Calculated properties

| Formula | Case | Functional | Remark | Result |
|---|---|---|---|---|
| M-phase (P21/c) HfO2 (-111) film with 3 layers of metal ions and vacuum on both sides | double-sided H2O adsorption, 4 per side per 44 Å² cell | one-shot HSE06 on r²SCAN+rVV10 orbitals and geometries | not checked against measurements; some molecules are loosely bound and turn easily; sensitive to the arrangement of H; the k-mesh can miss a band edge | electron affinity χ referenced to the bulk CBM on the side with the higher vacuum level 0.45 eV; electron affinity χ of the lower-E_vac face, referenced to the bulk conduction band minimum 0.42 eV |
| substrate-free ZrO2 film 5 cation layers thick, cut parallel to the (101) plane of the tetragonal P42/nmc crystal | hkl in the 3.6 × 3.6 × 5.2 Å cell setting, 6 H2O/45 Å² adsorbed on each face | one-shot HSE06 on r²SCAN+rVV10 orbitals and geometries | not checked against measurements; some molecules are loosely bound and turn easily; sensitive to the arrangement of H; the k-mesh can miss a band edge | E_vac − E_CBM(bulk) averaged over both faces 0.72 eV |